First-principles data

When Sn2TeS2 [C2/m] is calculated with r2SCAN+rVV10 (remark: doubtful: the cell and its end members may not have kept one structure), the mixing enthalpy with respect to P3̄m1 Sn₂Te₃ and P3̄m1 Sn₂S₃ is 11.82 meV per atom.